Compound & Space group & Case & Theory & Remark & Result \\
\hline
fluorinated m-HfO$_{2}$($\bar{1}$11) slab with 18.3 F atoms per nm² of surface & - & surface Hf atom (bonded to 5 F and 2 O, and to C of the adsorbate; 0.8 Å below the adsorbate-free surface's top heavy atom) beside intact adsorbed MgCp2, coverage 0.76 × 10¹⁴ cm⁻² & PBEsol ΔSCF on r2SCAN+rVV10 geometries & its lab check passed, but had no case like this; the surface is metastable, as it has a lower form; partly dissociated, with a bond stretched by over 18%; a bond of the surface opens; less sure, as electrons probably drifted into a level that the hole pulls down; less sure for a transition metal in a compound & Hf 4f7/2 binding energy shift relative to the substrate peak 1.46 eV \\
HF$_{2}$⁻-induced splitting of Si(OSiH$_{3}$)F$_{2}$-OSiH$_{3}$ (SiO$_{2}$ model cluster) at its Si–O bond under aqueous conditions & - & no added explicit water, 1 mol L⁻¹ etchant, associative reaction path & PBE0-D3(BJ)/SMD//B3LYP-D4 & this method missed its lab check; with so few waters the barrier may be far off & ΔG‡ at 25 °C (maximum rise in G from the reactants or any prior minimum) 69.0 kJ/mol; base-10 logarithm of the per-bond Eyring rate in s⁻¹ at 25 °C and an etchant concentration of 1 mol L⁻¹ 0.7 \\
the aqueous half-reaction [WOCl(OH)2(H2O)2] + e⁻ ⇌ [WCl(OH)4(H2O)]⁻ & - & - & r2SCAN-D4/SMD//B3LYP-D4 with 12 explicit outer waters & the method's mean absolute error on like measurements is 0.30 V & E⁰ vs. standard hydrogen electrode -1.10 V \\
oxygen atom adsorbed on the (110) surface of tungsten & - & O adlayer at 5.3 at./nm² (3 at./cell), energetically preferred site of the most weakly held atom, rest of the layer still on the surface & rev-vdW-DF2 & - & Δr$_{max}$ of the host atoms (due to all O in the cell) 0.14 angstrom; host-lattice strain energy per cell due to all O atoms 0.34 eV \\
gas-phase abstraction reaction of F atoms with SiCl(CH$_{3}$)$_{3}$ to give SiCl(CH$_{2}$)(CH$_{3}$)$_{2}$ and HF & - & - & r2SCAN-D4//ωB97X-D3(BJ) & - & enthalpy of reaction at 298 K -147.6 kJ/mol \\
clean (100) surface of TiN & - & surface Ti atom (bonded to 5 N, and to N of the adsorbate; 0.2 Å above the adsorbate-free surface's top heavy atom) beside the adsorbed product of the step SiH2(NHtBu)2 → SiH2(NHtBu)* + NHtBu*, coverage 0.86 × 10¹⁴ cm⁻² & r2SCAN ΔSCF on r2SCAN+rVV10 geometries & its lab check passed, but had no case like this; the program warned about the relaxation's electronic state; its calibration, in a metal, may not carry over; the product may have lower forms & Ti 2p3/2 binding energy (referenced to the Fermi level, calibrated to one measured line) 455.27 eV \\
wurtzite AlN & #186 & pair made of boron incorporated on the aluminum sublattice and interstitial nitrogen, charge +2, spin 1/2, about Cs symmetry, nucleus: N with 1 B at 1.47 Å and 3 Al at 1.91 to 2.05 Å, 2.38 Å from the atom with the most spin, mean of 2 alike & r2SCAN on HSE06 geometries & in a test radical the isotropic part was over 25% off the all-electron value & ¹⁴N isotropic hyperfine coupling constant 6.26 MHz; nitrogen-14 anisotropic hyperfine parameter (A∥ − a)/2 1.90 MHz \\
CHCHCCHC* → CHCHCCH* + C* on Rh(100) & - & - & r2SCAN+rVV10//rev-vdW-DF2 & not checked against measurements & ΔE of reaction with adsorbates at infinite separation -1.01 eV \\
an O vacancy with added F near the interface of SiO2 on the polar faces of GaN & - & 1.2 Å into the amorphous SiO2 from interface 1, the Ga face, (0001), of GaN against SiO2 & hybrid DFT (HSE06) & one site in one model; shallow levels aren't counted; includes a wider rearrangement of the stack & stable charge state at the VBM of GaN 1 e; favored charge state under n-type-limit conditions, E$_{F}$ = E$_{C}$ of GaN -1 e \\
amorphous ternary oxide containing indium and gallium in a mole ratio of 1 to 5 & - & O atom (bonded to 2 In and 1 Ga at 1.82 to 2.08 Å), quenched structure 5, no defects & LAK on r2SCAN geometries & such values missed their lab check; a learned potential made the glass & C_Q(¹⁷O) 4.50 MHz \\
ferromagnetic Ni(111) with one Ni atom at a depth of 2.0 Å replaced by Sc & - & - & BEEF-vdW on rescaled rev-vdW-DF2 geometries & the same calculation in rev-vdW-DF2 missed its lab check on pure metals & Sc-for-Ni substitutional energy E$_{subst}$ (reference states: pure solid Sc, pure ferromagnetic solid Ni) -1.28 eV; ΔE$_{seg}$ (this site minus the equivalent site at 4.0 Å depth) -0.26 eV \\
SiMe3Cl adsorbed on fluorinated bixbyite Y2O3(111), with 9.3 F per nm² & - & coverage 0.52 per nm², intact & r2SCAN+rVV10 & one of several forms of this termination; at best metastable, as a reacted form is lower in r2SCAN+rVV10 & shortest bond from adsorbate Cl to surface Y 2.97 angstrom; largest Si-Cl bond length change, adsorbed minus free molecule 0.047 angstrom \\